First-principles data

## ordered In₀.₈₇₅Ga₀.₁₂₅As₀.₆₂₅Sb₀.₃₇₅ (R3m), neutral vacancy on the arsenic sublattice (VAs) (site 3 of 5), 48-atom supercell, referenced to the pure elements
DFT (r2SCAN) results
E_f: 2.85 eV

## Si3Ge2Sn (Pm), neutral Sn-on-Si antisite (site 3 of 6), 24-atom cell, from the pure elements
rMS-RPBEl results
remark: doubtful: it includes the strain energy of another functional's geometry
E_f: 0.40 eV

## MgZnSe2 (Cm), neutral Se vacancy (site 5 of 8), 32-atom cell, from the pure elements
PET-OMat-S (machine-learned potential) results
E_f: 3.40 eV

## intermetallic Sr₂MgPt₄Ga₃ (P4̄m2), neutral vacancy on the gallium sublattice (VGa) (8-fold site), 40-atom supercell, referenced to the pure elements
PET-MAD-S 1.6 (machine-learned potential) results
E_f: 2.10 eV

## ordered Sn₀.₄₃₇₅Si₀.₀₆₂₅Ge₀.₅ (Cm), neutral vacancy on the germanium sublattice (VGe) (site 5 of 8), 48-atom supercell, referenced to the pure elements
MACE-MPA-0 (machine-learned potential) results
remark: doubtful: a label or description may not fit the structure that was computed
E_f: 0.01 eV

## Y8Si3Te4Se (R-3m), neutral C interstitial, 32-atom cell, from the pure elements
r2SCAN+SOC results
remark: doubtful: it includes the strain energy of another functional's geometry
E_f: 1.88 eV

## intermetallic CoPt₆Ni₅ (P4/mmm), neutral platinum antisite on the nickel site (PtNi) (site 2 of 3), 48-atom supercell, referenced to the pure elements
r2SCAN+rVV10 results
remark: doubtful: it includes the strain energy of another functional's geometry
E_f: 0.21 eV

## Nb3W4 (R3), neutral W-on-Nb antisite, 35-atom cell, Nb-rich
DFT (r2SCAN) results
E_f: -0.01 eV

## Sr2Pt3AgSn4 (P-4m2), neutral Ag-on-Pt antisite (4-fold site), 30-atom cell, from the pure elements
mBEEF results
remark: doubtful: it includes the strain energy of another functional's geometry
E_f: 0.79 eV

## GdCu4In (F-43m), neutral Cu-on-In antisite, 24-atom cell, from the pure elements
MACE-MPA-0 (machine-learned potential) results
E_f: 0.61 eV

## intermetallic ScNbPd₆ (P4/mmm), neutral vacancy on the niobium sublattice (VNb), 32-atom supercell, referenced to the pure elements
DFT (r2SCAN) results
E_f: 1.81 eV

## LiBaBi (P4/nmm), neutral Bi vacancy, 24-atom cell, from the pure elements
DFT (r2SCAN) results
E_f: 3.81 eV

## Cs₂ZnS₂ (cesium zinc sulfide) (Ibam), neutral helium interstitial (Heᵢ), 30-atom supercell, referenced to the pure elements
MACE-MPA-0+D3(BJ) (machine-learned potential) results
E_f: -0.15 eV

## BaCu₄As₂ (barium copper arsenide) (R3̄m), neutral vacancy on the arsenic sublattice (VAs), 28-atom supercell, referenced to the pure elements
MACE-MPA-0 (machine-learned potential) results
E_f: 1.62 eV

## intermetallic MgYAgCu (F4̄3m), neutral vacancy on the magnesium sublattice (VMg), 32-atom supercell, referenced to the pure elements
DFT-LDA results
remark: doubtful: it includes the strain energy of another functional's geometry
E_f: 2.40 eV

## Sc2PbZrO6 (R3), neutral Pb interstitial, 30-atom cell, from the pure elements
DFT (PBEsol) results
E_f: 5.76 eV

## intermetallic Na₂AuSn₃ (P6₃/mmc), neutral gold antisite on the sodium site (AuNa) (6-fold site), 24-atom supercell, referenced to the pure elements
DFT (r2SCAN) results
E_f: 1.53 eV

## intermetallic IrPdCuGa (F4̄3m), neutral copper antisite on the gallium site (CuGa), 32-atom supercell, referenced to the pure elements
DFT (r2SCAN) results
E_f: 1.83 eV

## La₂PbI₂ (lanthanum lead iodide) (R3̄m), neutral vacancy on the lead sublattice (VPb), 35-atom supercell, referenced to the pure elements
r2SCAN+D3(BJ) results
E_f: 3.19 eV

## MgHfRh4Zn2 (P4/mmm), neutral Rh-on-Mg antisite, 32-atom cell, from the pure elements
DFT (r2SCAN) results
E_f: 1.92 eV

## CGe₄Si₄Sn (I4̄m2), neutral silicon antisite on the carbon site (SiC), 50-atom supercell, referenced to the pure elements
vdW-DF2 results
remark: doubtful: it includes the strain energy of another functional's geometry
E_f: -1.64 eV

## CsSnF₃ (cesium tin fluoride) (Pnma), neutral vacancy on the cesium sublattice (VCs), 40-atom supercell, referenced to the pure elements
AM05 results
remark: doubtful: it includes the strain energy of another functional's geometry
E_f: 4.92 eV

## Ge₂La₆Se₃Si (C2/m), neutral vacancy on the lanthanum sublattice (VLa) (next to 1 Ge, 3 Se and 2 Si), 36-atom supercell, referenced to the pure elements
PBEsol+D3(BJ) results
remark: doubtful: it includes the strain energy of another functional's geometry
E_f: 5.60 eV

## CsLiI2 (P4/nmm), neutral I interstitial, 64-atom cell, from the pure elements
MACE-MPA-0 (machine-learned potential) results
E_f: -0.09 eV